Computed values

We ran r²SCAN+rVV10 on an unsupported ultrathin film of alpha-phase Ga₂O₃ (corundum, R-3c) consisting of 9 cation layers parallel to (10-10) (indices in the a, b, c = 5.0, 5.0, 13.4 Å setting, adsorbate-free) (remark: not checked against measurements) and found that its cation interlayer distance d_1,2, counted from the surface and averaged over the two sides of the slab is 1.126 Å, its cation interlayer distance d_2,3, counted from the surface and averaged over the two sides of the slab is 1.634 Å, its cation interlayer distance d_3,4, counted from the surface and averaged over the two sides of the slab is 1.375 Å and its cation interlayer distance d_4,5, counted from the surface and averaged over the two sides of the slab is 1.458 Å.